crystal & symmetry & case & functional & remark & total magnetic moment per atom [Bohr magnetons per atom] & expt. \\
\hline
BaMn$_2$O$_5$Sr & No. 26 & opposite spins on successive (010) layers & DFT (PBEsol) & - & 0.00 & - \\
Cs$_6$Mn$_2$O$_7$ & No. 14 & - & PBE+U & - & 0.00 & - \\
Al$_2$PtTi & No. 225 & -0.5% uniaxial deformation along [110] & AM05 & - & 0.50 & - \\
CdMnTe$_2$ & No. 156 & - & r²SCAN+rVV10 & not the ground state & 1.25 & - \\
CoPd3Ni2 & Amm2 & +3% biaxial strain in the (001) plane, other dimensions held & DFT (PBE) & - & 0.75 & - \\
AgCrSi & No. 62 & - & DFT (PBE) & - & 0.99 & - \\
Fe3CoNi8 & Pmmm & - & PW91 & - & 1.27 & - \\
In$_2$MnSr & No. 139 & - & DFT (PBE) & not the ground state & 0.95 & - \\
Co$_3$Li$_4$NiO$_8$ & No. 166 & - & WC & - & 0.06 & - \\
O$_4$TiV & No. 26 & - & r2SCAN meta-GGA & - & 0.17 & - \\
CdCoO2 & Pmc21 & - & DFT (PBEsol) & - & 0.77 & - \\
CrN$_2$Zr & No. 166 & at p = 6 GPa & DFT (PBEsol) & - & 0.50 & - \\
L12 FePd$_3$ & No. 221 & - & DFT-LDA & - & 1.04 & saturation moment per atom 1.06 μB (Cu3Au type, 300 K) \\
TaW2ReSe8 & Pmm2 & -0.8% strain applied along the [001] axis & DFT (PBE) & - & 0.00 & - \\
Co$_2$IrRh & No. 166 & +2.25% shear deformation between [0001] and [1-100] & revTPSS & - & 1.00 & - \\
Be$_3$F$_9$MnNa & No. 188 & - & PBE+U & - & 0.36 & - \\